{"formula": "NbCrN2", "sg": "P4/mmm", "case": "+3% uniaxial strain along [100]", "xc": "PET-OMat-S (machine-learned potential)", "energy relative to the unstrained cell [meV/atom]": 6.791, "uniaxial stress, positive in tension [GPa]": 6.668}